RPBE//r2SCAN+rVV10 run on HfF4 (100) surface, ligand transfer F* + SiCl3(CH3) → Cl* + SiFCl2(CH3), which hands Cl to a top Hf atom (originally bonded to 6 F), 1.52 nm² cell (remark: r2SCAN+rVV10 missed its lab check on barriers; a more strongly bound state lies off this path) finished: overall barrier including desorption (largest rise from any state to a later one) = 1.32 eV
r2SCAN meta-GGA run on amorphous In-Ga-Zn oxide (In:Ga:Zn = 3:2:1), In atom (neighbours O at 2.04, 2.10, 2.21, 2.21 and 2.27 Å; nearest metal Ga at 3.01 Å), defect-free, quenched sample 7 (remark: not checked against measurements; a learned potential made the glass) finished: initial-state In 1s core-level shift (CLS) from the mean In binding energy in the defect-free film = 0.48 eV
HSE06 hybrid DFT run on H interstitial close to the Ge(110)/GeO2 interface, 2.4 Å into the Ge from interface 2, bonded to 2 Ge at charge +1, bonded to 1 Ge at charge -1 (remark: one site in one model; this method missed its lab check) finished: effective electron correlation energy, U_eff, of the defect in charge state 0 = -0.64 eV
r2SCAN ΔSCF on r2SCAN+rVV10 geometries run on α-cristobalite SiO2(101) with 4.9 Q³ silanols/nm², C atom (in C5H5FeO3; bonded to H, 2 C and Fe; one of 3 alike) of the adsorbed product of the step O-Fe(C5H5)* + O3 → O-Fe(C5H5O3)* (earlier: FeCp2 binds at O-H and loses Cp as CpH), coverage 0.61 per nm² (remark: not checked against measurements; the product may have lower forms) finished: initial-state part of the C 1s shift (relative to C bonded to H, 2 C and Fe in gaseous FeCp2) = 0.80 eV
rev-vdW-DF2 run on decomposition of surface-bound CH3CH2I to surface-bound C2H5 and I on Mo(110) with 1.8 coadsorbed CH2CHCHCH2 per nm², 1.12 nm² cell (remark: this method missed its lab check on clean surfaces' barriers; the layer has a lower arrangement that the search missed; the saddle is mainly another motion than the bond's breaking; further bonds break past the saddle) finished: forward activation barrier from the adsorbed reactant = 0.16 eV, reverse reaction barrier with respect to separately adsorbed products = 2.26 eV, ΔΔE_TS (covered − clean, each vs. gas phase) = 0.09 eV
r2SCAN meta-GGA run on β-Ga2O3, vacant Ga site neighboring Ga-site Hf, on the Ga site with 4 O neighbours at a mean 1.84 Å and the Ga site with 4 O neighbours at a mean 1.84 Å, net spin 1 μB at charge -1 and 0 μB at charge -2, in a metastable form at charge -1 (remark: it has rearranged away from the named sites; one charge is never the lowest (negative U); such values missed their lab check) finished: effective phonon energy at charge -1, -1/-2 configuration coordinate = 28 meV, relaxation energy in charge state -2, from the equilibrium geometry of charge state -1 = 1.11 eV, Huang–Rhys factor in charge state -2, starting from the geometry of charge state -1 = 26, effective phonon energy at charge -2, -1/-2 configuration coordinate = 36 meV, emission linewidth at 0 K for electron capture by the -1 charge state = 0.56 eV
HISS + transition-state theory with r2SCAN prefactors run on H interstitial in an amorphous In-Ge mixed oxide (In:Ge = 5:1 by moles of metal), 155-atom sample no. 2 (remark: a learned potential made the glass; the activation energy is too high, to judge by measurements on In-Ga-Zn oxides; corrected for the glass's own relaxation) finished: activation energy of diffusion for the defect in the +1 charge state, 100–400 °C = 1.39 eV, lg(D0 / cm² s⁻¹), charge state +1, Arrhenius fit over 100–400 °C = -2.1
r2SCAN meta-GGA run on In-Ga-Zn oxide (amorphous, 5:1:3 metal atomic ratio), In atom (bonded to 5 O at 2.04 to 2.29 Å), defect-free, quenched sample 5 (remark: such values missed their lab check, which had only other elements; a learned potential made the glass) finished: C_Q(¹¹⁵In) = -255 MHz, EFG asymmetry parameter η = 0.68
HSE06-D3(BJ) on r2SCAN+rVV10 geometries run on one H2S molecule on free-standing monolayer 1H-MoS2 with a hole of one ring (three Mo and three S columns), dissociated and chemisorbed (remark: one such state, which may not be the lowest) finished: largest antiparallel local magnetic moment (magnitude, within the PAW sphere) = 1.80 μB, m_max in the PAW sphere = 1.80 μB, calculated electronic bandgap at the Gamma point (periodic sheet, 72 atoms) = 0.82 eV
HSE06 on r2SCAN geometries run on amorphous In2O3, O atom (bonded to 3 In; 2.82 Å from the defect) at an O vacancy (charge +2; the missing O was bonded to 4 In; nearest metals In at 2.2 Å, In at 2.6 Å, In at 2.7 Å, In at 2.8 Å and In at 3.6 Å) (remark: such values missed their lab check; a learned potential made the glass; includes a lasting rearrangement of the glass) finished: oxygen-17 quadrupolar coupling C_Q = 6.91 MHz
r2SCAN with half a core hole run on In-Ga-Zn oxide (amorphous, 2:1:3 metal atomic ratio), O atom (of a hydroxyl; neighbours In at 2.12 Å (which has 4 O), In at 2.32 Å (5 O), In at 2.60 Å (6 O); H at 0.973 Å; 0.97 Å from the defect) at interstitial H (charge +1; as a hydroxyl; nearest metals In at 2.5 Å, In at 2.7 Å, In at 2.8 Å, Zn at 2.9 Å and Zn at 3.1 Å) (remark: such values missed their lab check; a learned potential made the glass) finished: defect-induced shift of the same atom's O K-edge onset = 2.25 eV, O K-edge XAS spectral centroid relative to that of the same atom in the absence of the defect = 1.40 eV
r2SCAN+rVV10 run on GaAs(110) with OH singly bound to each top Ga and H singly bound to each top As, etch step *Ga + *OH + HF(g) + NH3(g) → *Ga-F + H2O(g) + NH3(g) (HF turning OH into H2O, with NH3 as the proton's relay), 1.35 nm² cell (remark: not checked against measurements; a lower path may exist; the surface is metastable, as it has a lower form) finished: forward activation barrier starting from the adsorbed reactant = 0.17 eV, relative energy of the transition state, with the separated reactants as zero = -1.22 eV, backward barrier from the adsorbed product state = 0.48 eV, overall barrier including desorption (largest rise from any state to a later one) = 1.30 eV
r2SCAN on rescaled PBEsol geometries run on Ni in Fm-3m, free-standing 0.8 nm thick (111) film, 4 atomic layers finished: maximum atomic magnetic moment = 0.82 μB, lowest site magnetic moment (largest moment taken as positive) = 0.78 μB, sum of local magnetic moments per 4-atom cell = 3.20 μB
harmonic transition-state theory on r2SCAN+rVV10//rev-vdW-DF2 run on reaction step RuCl2(CO)3* + Al(CH3CH(CH2)CH3)2* → RuCl(CO)3* + Al(CH3CH(CH2)CH3)2Cl* on RuAl(110) with both Al and Ru in the terminating layer (remark: the same calculation in rev-vdW-DF2 missed its lab check on barriers; the saddle has no imaginary mode on a rigid slab; the slab's lower magnetic state isn't used) finished: common logarithm of the rate constant of the forward reaction in s⁻¹ per site, at 200 °C and unit coverages = 10.2, common logarithm of the rate constant of the forward reaction in s⁻¹ per site, at 300 °C and unit coverages = 10.6, common logarithm of the rate constant of the forward reaction in s⁻¹ per site, at 400 °C and unit coverages = 10.8, 300 °C reverse rate constant per site at unit coverages, log10(k/s⁻¹) = 3.1
DFT (PBEsol) run on V2AlC in P63/mmc, MAX-phase structure, in tension along [0001], other stresses relaxed (remark: the same calculation in r2SCAN missed its lab check) finished: tensile σ_ideal (first true-stress peak) = 33.5 GPa
LAK on r2SCAN geometries run on amorphous In-Zn-O with In:Zn = 5:1, O atom (bonded to 3 In; 3.18 Å from the defect) at interstitial H (charge +1; as a hydroxyl; nearest metals In at 2.5 Å, In at 2.6 Å, In at 2.7 Å, In at 2.8 Å and In at 3.2 Å) (remark: such values missed their lab check; a learned potential made the glass) finished: oxygen-17 quadrupolar coupling C_Q = 4.70 MHz
r2SCAN+rVV10 run on Ir(111)/w-Al0.86Sc0.14N(0001)/Ir(111) capacitor in short circuit, 8 cation planes thick, ordered alloy with zigzag chains of the rarer cation, fcc Ir strained to fit the film, abrupt single-domain model, at the interface that the polarization points away from (remark: not checked against measurements) finished: density of atomic contacts across the interface between film-side Al and electrode-side Ir = 11.5 per nm², minimum distance between Al in the film and Ir in the electrode = 2.84 Å, mean interfacial bond length between film Al and electrode Ir = 2.91 Å
rev-vdW-DF2 run on bare tetragonal SrTiO3(001), SrO-ended, ordered monolayer of the amine C12H27N (R-NH2 → RNH2*, R = dodecyl), 3.3 molecules per nm², 1 per cell (remark: this kind of calculation missed its lab check; such tilts were far too large) finished: angle between the chain axis and the surface normal = 55 °
ωB97X-D3(BJ) run on precursor complex in the gas-phase ligand metathesis of CoCl2 with Si2H6 giving CoHCl and SiH3SiH2Cl, quartet finished: ΔS with respect to the free reactants at 298 K and 1 bar = -139.0 J/(mol K), length of the additional Co-Si bond between the two reactants = 2.75 Å, Mayer bond order for the additional inter-reactant Co-Si bond = 0.23, length of the additional Co-H bond between the two reactants = 1.93 Å, Mayer bond order for the additional inter-reactant Co-H bond = 0.21, Σq_Hirshfeld (atoms of reactant 1) = -0.25 e
r2SCAN+rVV10 run on β-Si3N4(0001) (NH2: 6.0/nm², NH: 6.0/nm²), reaction N-ZrCl(NH2)2* + NH3 → N-Zr(NH2)3* + HCl (co-reactant's ligand exchange; following N-H* + ZrCl4 → N-ZrCl3* + HCl and then N-ZrCl3* + NH3 → N-ZrCl2(NH2)* + HCl and then N-ZrCl2(NH2)* + NH3 → N-ZrCl(NH2)2* + HCl; the grafted Zr is bonded to one N and three NH2 of the surface), 1.50 nm² cell finished: slab HOMO energy vs. vacuum before reaction = -5.23 eV, vacuum-referenced LUMO level of the slab prior to the reaction = -1.28 eV, post-reaction HOMO level of the slab relative to E_vac (any gaseous by-product removed) = -4.51 eV, lowest unoccupied energy level of the product slab with respect to vacuum, without any gaseous by-product = -0.91 eV
PBE0-D3(BJ)/SMD//B3LYP-D4 with 12 explicit outer waters run on the aqueous equilibrium [TaO(OH)4(H2O)]⁻ + C6H6O3 ⇌ [TaO(C6H5O3)(OH)3]⁻ + 2 H2O, ligand, in any protonation state: maltolate (remark: not checked against measurements, and ωB97M-V/SMD's mean absolute error on binding constants is 2.5 log units) finished: log10(Keq) at T = 25 °C = 9.7
PBE0-D3(BJ) on r2SCAN+rVV10 geometries run on a-MgSiO3, reaction Si-O + HCl → Si-Cl + H-O of one molecule with one Si-O bond, at one 1.62 Å bond picked for a low product, with the attacked Si bonded to 4 O, and the leaving O to 1 Si and 2 Mg at angles of 93° and 145° to the bond (remark: a learned potential made the glass) finished: calculated Eg (Γ point, unreacted cell without the molecule) = 6.20 eV
r2SCAN molecular dynamics run on InGaZnO4, recoiling O atom, layered, Ga/Zn-ordered structure, axes b < a < c, bonded to 3 In and 1 Zn, 182-atom cell at 0 K, kicked along [0.04 1 0.49], 31° from pointing at a bonded neighbour, on a line that passes 1.1 Å from the O atom 2.6 Å ahead (remark: this method missed its lab check in oxides; may be off, as a trajectory didn't conserve energy well; from the kinematics of one head-on collision with a free atom) finished: E_min of H ions to transfer Ed (any surviving defect) = 88.3 eV, E_min of He ions to transfer Ed (any surviving defect) = 30.8 eV, E_min of B ions to transfer Ed (any surviving defect) = 20.5 eV, E_min of F ions to transfer Ed (any surviving defect) = 19.8 eV, E_min of Ar ions to transfer Ed (any surviving defect) = 24.1 eV, E_min of As ions to transfer Ed (any surviving defect) = 34.0 eV
ωB97M-V//ωB97X-D3(BJ) run on homogeneous gas reaction in which AlH(CH3)2 and TiCl4 swap ligands to yield AlH(CH3)Cl and Ti(CH3)Cl3 (remark: not checked against measurements; DFT didn't confirm the whole path; the saddle lies below the separated products; a lower saddle may exist; part of the path wasn't followed, so the barrier may be higher) finished: enthalpy change from the separated reactants to the singlet activated complex at 298 K = -23.2 kJ/mol
r2SCAN meta-GGA run on Mo on the Al site at the coincidence interface between NiAl(110) and O-terminated α-quartz SiO2(0001), substituting for Al 3.2 Å from the interface plane, one solute atom per 1.74 nm², matched at 15:8 surface cells, rotated by 30°, SiO2 strained by 2.9% and 0.8% (remark: not checked against measurements; an idealized interface, with no sites tried inside the SiO2; the partner has distorted) finished: E_seg vs. substitutional solute in bulk NiAl (E_seg < 0: segregation favored) = -0.50 eV
r2SCAN molecular dynamics run on reconstructed OH-terminated amorphous Al2O3 after addition of HF at 0.9 per nm², recoil ejection of F from the surface, kick along the outward normal to the F atom, which has 1 F-Al bond to the surface and lies 0.72 Å below the highest atom, 1.11 nm² cell at 0 K, one trajectory after a recoil of 8.697 eV (remark: a learned potential made the glass) finished: magnetic moment from the spin density inside the F's atomic spheres at a simulation time of 5.89 fs = 0.00 μB, magnetic moment from the spin density inside the F's atomic spheres at a simulation time of 12.51 fs = 0.00 μB, magnetic moment from the spin density inside the F's atomic spheres at a simulation time of 18.81 fs = 0.00 μB, magnetic moment from the spin density inside the F's atomic spheres at a simulation time of 27.42 fs = 0.00 μB, magnetic moment from the spin density inside the F's atomic spheres at a simulation time of 37.92 fs = 0.34 μB, magnetic moment from the spin density inside the F's atomic spheres at a simulation time of 48.42 fs = 0.41 μB
r2SCAN molecular dynamics run on O-modified Al(111) (3.6 O nm⁻² added to the bare surface), recoil ejection of O from the surface, kick along the outward normal to the O atom, which has 3 O-Al bonds to the surface and is outermost, 0.83 nm² cell at 0 K, one trajectory after a recoil of 9.299 eV finished: magnetic moment from the spin density inside the O's atomic spheres at a simulation time of 5.19 fs = 0.00 μB, magnetic moment from the spin density inside the O's atomic spheres at a simulation time of 11.05 fs = 0.00 μB, magnetic moment from the spin density inside the O's atomic spheres at a simulation time of 17.09 fs = 0.00 μB, magnetic moment from the spin density inside the O's atomic spheres at a simulation time of 26.59 fs = 0.98 μB, magnetic moment from the spin density inside the O's atomic spheres at a simulation time of 38.77 fs = 1.14 μB, magnetic moment from the spin density inside the O's atomic spheres at a simulation time of 51.27 fs = 1.23 μB
r2SCAN ΔSCF on r2SCAN+rVV10 geometries run on Si0.5Ge0.5(100), with OH on each dimer's Si and H on its Ge, on alternate sides of the row, F atom (bonded to Ge of the surface; accepting an H bond from O) of reacted XeF2 (split into Xe (with no bond to the surface), F (on Ge) and F (on Si)), coverage 0.82 per nm² (remark: not checked against measurements; one random arrangement of the alloy; other products may be lower) finished: ΔBE(F 1s) vs. F bonded to Xe in XeF2(g) = -2.40 eV, initial-state contribution to the F 1s core-level shift relative to F bonded to Xe in gas-phase XeF2 = -0.68 eV, final-state component ΔE_final of the F 1s shift from F bonded to Xe in XeF2 gas = -1.72 eV
rev-vdW-DF2 run on clean Cu(110), ordered monolayer of the amine C4H11N (R-NH2 → RNH2*, R = butyl), 3.72 molecules per nm², 1 per cell (remark: this kind of calculation missed its lab check) finished: monolayer thickness (top atom of the uncoated surface to top atom of the molecules, excluding H) = 5.1 Å
DD-PBE0 on HSE06 geometries run on rutile TiO2 in P4_2/mnm, #136, O-site F neighboring O-site F, charge 0, spin 1, about C2 symmetry, nucleus: F with 3 Ti at 2.12 to 2.14 Å, part of the defect, 4.06 Å from the atom with the most spin, mean of 2 alike finished: Fermi contact hyperfine constant for ¹⁹F = -0.04 MHz, ¹⁹F axial hyperfine parameter (A∥ − a_iso)/2 = 0.41 MHz, N↑ − N↓ in the atom's Voronoi cell = 0.000 electrons
harmonic transition-state theory on RPBE//rev-vdW-DF2 run on reaction Ti(CH3)(Cp)* → Ti(CH3)* + (Cp)* on Si/Ti-terminated Ti5Si3(0001) (remark: the program warned about an electronic state; the saddle has no imaginary mode on a rigid slab) finished: log10(kf/s⁻¹) at 200 °C = 3.8, log10(kf/s⁻¹) at 300 °C = 5.4, log10(kf/s⁻¹) at 400 °C = 6.6, 300 °C reverse rate constant per site at unit coverages, log10(k/s⁻¹) = 6.5
r2SCAN+rVV10 run on hydroxyl-terminated monoclinic HfO2(-111) with 2.3 terminal and 2.3 bridged OH per nm², band of the Hf-O stretch of O bonded to Hf and Mo (mixed with the skeletal bend at Mo bonded to five O; the lower in wavenumber of 2 such; 3 modes per cell) at the reacting site after the step O-MoO2Cl* + H2O → O-MoO2(OH)* + HCl (earlier: MoO2Cl2 binds at O-H and loses Cl as HCl), 1.3 nm² cell (remark: the product may have lower forms) finished: bond length averaged over the stretching bonds = 2.211 Å, Cartesian interatomic force constant along the bond = 2.3 eV/Å²